DFT results

[rev-vdW-DF2] CHNH on Al/Ni-terminated NiAl(110) in the presence of preadsorbed Al(CH3) (5.3 × 10¹⁴ cm⁻²), 0.94 nm² cell: N-H bond length within the adsorbate = 1.03 Å
[rev-vdW-DF2] CH2CCHNH2 adsorbed on Al/Cu-terminated θ-CuAl2 (101) slab: N-H bond length within the adsorbate = 1.03 Å